First-principles data

[GGA-PBEsol] ScFe2 [Fd-3m]: average phonon-limited current spin polarization = -36 %, phonon-limited current spin polarization P, maximized over direction = 36 %, magnitude of the average transport spin polarization (electron–phonon scattering only) = 36 %, smallest principal value of the phonon-limited resistivity tensor at room temperature = 20.83 uOhm cm
[GGA-PBEsol] MnPt5As [P4/mmm]: average phonon-limited current spin polarization = 32 %, phonon-limited current spin polarization P, maximized over direction = 32 %, magnitude of the average transport spin polarization (electron–phonon scattering only) = 32 %, smallest principal value of the phonon-limited resistivity tensor at room temperature = 11.24 uOhm cm
[GGA-PBEsol] MnRhBe2 [Fm-3m]: average phonon-limited current spin polarization = 43 %, phonon-limited current spin polarization P, maximized over direction = 43 %, magnitude of the average transport spin polarization (electron–phonon scattering only) = 43 %, smallest principal value of the phonon-limited resistivity tensor at room temperature = 5.90 uOhm cm
[GGA-PBEsol] Mn2BiSb [Pmmn]: average phonon-limited current spin polarization = 47 %, phonon-limited current spin polarization P, maximized over direction = 85 %, magnitude of the average transport spin polarization (electron–phonon scattering only) = 47 %, smallest principal value of the phonon-limited resistivity tensor at room temperature = 14.80 uOhm cm